DFT results

Sc3Hf2TaIr6 (Cmmm); SevenNet-l3i5 (machine-learned potential); E_f -0.95 eV atom⁻¹
Pd3FePt4 (P4/mmm), lattice parameters set to Mn3FePt4 values; PET-OMat-S (machine-learned potential); compression modulus 115 GPa